Calculated properties

We ran DFT (PBEsol) on SrNi4P2 (space group P42/mnm) and found that its bulk modulus is 156 GPa.

When CsRb3Cu2As2 (space group Pm) is calculated with DFT (PBEsol), the bulk modulus is 19 GPa.

We ran PET-OMAD-S (machine-learned potential) on Cs3RbSr4Sb4 (space group I4mm) and found that its bulk modulus is 16 GPa.

We ran HSE06 hybrid DFT on Cs3KAg2As2 (space group Pm) and found that its bulk modulus is 17 GPa.